Simulation summary

the reaction Al(MeCp)(CH3)* → Al(MeCp)* + CH3* on Al-terminated D023-ZrAl3(110) was studied in harmonic transition-state theory on rev-vdW-DF2 (remark: this method missed its lab check on barriers), where its decadic logarithm of the forward rate coefficient in s⁻¹ at 200 °C equals 11.3, its decadic logarithm of the forward rate coefficient in s⁻¹ at 300 °C equals 11.5, its decadic logarithm of the forward rate coefficient in s⁻¹ at 400 °C equals 11.6 and its 300 °C reverse rate constant per site at unit coverages, log10(k/s⁻¹) equals 10.3.
Within RPBE//rev-vdW-DF2, Al(N,N'-diisopropylacetamidinate)(CH3)2* → Al(CH3)2* + N,N'-diisopropylacetamidinate* on Al-terminated Ni2Al3(10-11) (iPr-amd: N,N'-diisopropylacetamidinate) (remark: the saddle has no imaginary mode on a rigid slab; the barrier may be far too high, as the path may not begin at the reactant's lowest pose; the saddle is mainly another motion than the bond's breaking) is found to have an apparent activation energy relative to the gas-phase reactant of 0.82 eV.
A Ti–O defect pair (Ti_{Hf}–O_{i}) in HfO2 (Pca21) (charge +1, spin 1/2, about C1 symmetry, nucleus: O with 3 Hf at 2.06 to 2.14 Å, 2.59 Å from the atom with the most spin) was studied in r2SCAN on HSE06 geometries (remark: this charge is never the stable one; the electron may be partly the host's own), where its oxygen-17 quadrupole coupling constant (QCC) equals 2.18 MHz and its Voronoi atomic spin population ρ equals 0.027 electrons.
The band of the O-H stretch of OH bonded to Si (one mode per cell) at the reacting site after the step O-SiMe3* + AlCl3 → O-AlCl2* + SiMe3Cl (earlier: SiMe3(NMe2) binds at O-H and loses NMe2 as HNMe2) on hydroxylated (101) face of α-cristobalite SiO2 with 4.9 OH nm⁻² present as single silanols (1.6 nm² cell) was studied in GGA-PBEsol (remark: such values missed their lab check in r2SCAN+rVV10; the product may have lower forms), where its harmonic vibrational wavenumber ν̃ equals 3658 1/cm.
Within RPBE//rev-vdW-DF2, the reaction Ni(Me-amd)2* → Ni(CH3NC(CH3)NCH2)(Me-amd)* + H* on Al/Ni-terminated NiAl(110) precovered with 1.8 CH3CH(CH2)CH3 per nm² (1.64 nm² cell, Me-amd: N,N'-dimethylacetamidinate) is found to have an activation energy (E_a) relative to the adsorbed reactant state of 1.55 eV, an apparent activation energy relative to the gas-phase reactant of 0.69 eV and a difference in gas-referenced transition-state energy between the covered and clean surfaces (covered − clean) of 0.13 eV.
Within harmonic transition-state theory on optB88-vdW//rev-vdW-DF2, CHCHCHCHC_ads → CCHCHCHC_ads + H_ads on silicon-terminated Mo5Si3(110) (remark: the same calculation in rev-vdW-DF2 missed its lab check on barriers) is found to have a decadic logarithm of the forward rate coefficient in s⁻¹ at 200 °C of 7.6, a decadic logarithm of the forward rate coefficient in s⁻¹ at 300 °C of 8.7, a decadic logarithm of the forward rate coefficient in s⁻¹ at 400 °C of 9.5 and a 300 °C reverse rate constant per site at unit coverages, log10(k/s⁻¹) of 6.1.
the gas-phase dissociative ionization e⁻ + Ti(MeCp)H3 → Ti(MeCp)H2⁺ (rearranged) + H + 2 e⁻ was studied in ωB97M-V//ωB97X-D3(BJ) (remark: not checked against measurements; unsure, as CCSD(T) disagrees), where its 0 K thermochemical threshold energy equals 8.62 eV.
Nb diffusing by the vacancy mechanism in ZrSi2 (Cmcm) (on Zr's site, paired with a vacancy of Zr, axes c < a < b) was studied in RPBE on r2SCAN geometries (remark: not checked against measurements; activation energies built on it missed their lab check), where its barrier to migration parallel to the (010) plane equals 5.04 eV, its upper limit on the migration energy for diffusion in all three dimensions equals 5.40 eV and its E_saddle,max (solute hops) − E_min (solute–vacancy pair) equals 5.04 eV.
Within r2SCAN molecular dynamics, a recoiling Al atom in AlN (P63mc) (wurtzite structure, bonded to 4 N, 192-atom cell at 0 K, kicked about 3° off [0001], 3° from pointing at a bonded neighbour, on a line that passes 0.1 Å from the N atom 1.9 Å ahead) (remark: not checked against measurements) is found to have a total formation energy of the relaxed defects left by a recoil of 106 eV of 18.89 eV.
Within HSE, a Li–vacancy defect pair (Li_{Ga}–V_{O}) in monoclinic Ga2O3 (charge +2, spin 1, on the Ga site with 4 O at a mean 1.84 Å and the O site with 3 Ga at a mean 1.91 Å, about Cs symmetry, nucleus: O with 3 Ga at 1.86 to 2.02 Å, 2.5 Å from the atom with the most spin, mean of 2 alike) is found to have a p-projected spin magnetization within the atom's PAW sphere of 0.138 electrons.
ScCl3 adsorbed on the C2H5-precovered (5.2 nm⁻²), Al/Sc-terminated Al3Sc(111) surface (1.16 nm² cell) was studied in r2SCAN+rVV10//rev-vdW-DF2 (remark: the same calculation in rev-vdW-DF2 missed its lab check on clean surfaces), where its energy of adsorption (negative = exothermic) equals -1.35 eV.
A Zn atom (bonded to 4 O; 3.97 Å from the defect) at interstitial H (charge +1; as a hydroxyl; nearest metals Zn at 2.3 Å, In at 2.4 Å, Ga at 2.6 Å, In at 2.6 Å and Ga at 2.8 Å) in amorphous In-Ga-Zn-O (In:Ga:Zn = 1:2:1) was studied in r²SCAN (remark: such values missed their lab check; a learned potential made the glass), where its nuclear quadrupole coupling constant C_Q of ⁶⁷Zn equals 24.5 MHz and its quadrupolar asymmetry parameter η_Q equals 0.77.
Within transition-state theory with Eckart tunneling on ωB97M-V//ωB97X-D3(BJ), the gas-phase oxidative addition MoHCp(CO)2 + H2O → MoH2Cp(OH)(CO)2 (remark: this method missed its lab check on rates; may be far slower at low pressure) is found to have a log10(k_∞/k_coll) at 100 °C of -8.9, a log10(k_∞/k_coll) at 200 °C of -8.0, a log10(k_∞/k_coll) at 300 °C of -7.4 and a log10(k_∞/k_coll) at 400 °C of -6.9.
The reaction Al* + 3 F* + Hacnac(g) → AlF2(acnac)(g) + HF(g) (acnac = 4-iminopent-2-en-2-olate) at the added Al atom (originally bonded to 5 F) on α-AlF3(01-12) with one added AlF3 unit (1.92 nm² cell) was studied in ωB97M-V//r2SCAN+rVV10 (remark: r2SCAN+rVV10 missed its lab check on which materials etch), where its energy change of the overall reaction per etched atom equals 2.25 eV.
Within BEEF-vdW on rev-vdW-DF2 geometries, an ordered monolayer of the carboxylic acid C7H6O2 (R-COOH → RCOO* + ½ H2, R = phenyl) on bare WC(0001), ending in W (3.9 molecules per nm², 2 per cell) (remark: not checked against measurements; a carboxylate has bent over, and binds through its carbon too; a ring has leant over, and binds through its carbons) is found to have a reaction energy per molecule relative to the uncoated surface and gas-phase molecules (negative = favorable) of -1.97 eV.
Within harmonic transition-state theory on r2SCAN+rVV10//rev-vdW-DF2, the reaction CpH* → (Cp)* + H* on Mo/Si-terminated tetragonal MoSi2(110) (remark: the same calculation in rev-vdW-DF2 missed its lab check on barriers; the barrier may be too low, as DFT didn't follow the whole path) is found to have a decadic logarithm of the forward rate coefficient in s⁻¹ at 200 °C of 1.7, a decadic logarithm of the forward rate coefficient in s⁻¹ at 300 °C of 3.8, a decadic logarithm of the forward rate coefficient in s⁻¹ at 400 °C of 5.4, a 300 °C reverse rate constant per site at unit coverages, log10(k/s⁻¹) of 6.3 and a log10 of the reactive sticking coefficient at 300 °C of 0.0.